We ran PBE+D3(BJ) on ReSTe (space group P-6m2) and found that its formation energy per atom is -0.06 eV/atom.
We ran LDA on HfTi3Si8 (space group C222) (remark: doubtful: it includes the strain energy of another functional's geometry) and found that its formation energy per atom is -0.64 eV/atom.
When Pt3NiGeSi3 (space group Pm) is calculated with r²SCAN, the formation energy per atom is -0.58 eV/atom.
We ran BLYP on MoNbSi4 (space group Amm2) (remark: doubtful: it includes the strain energy of another functional's geometry) and found that its formation energy per atom is 0.11 eV/atom.